Calculated properties

Ti3Zn2Al4 in C2/m
functional: r2SCAN
G-modulus: 89.0 GPa
elastic modulus: 214 GPa
Poisson coefficient: 0.20
density: 4.55 g/cm3
bulk modulus −V(∂P/∂V): 119 GPa
universal anisotropy: 0.05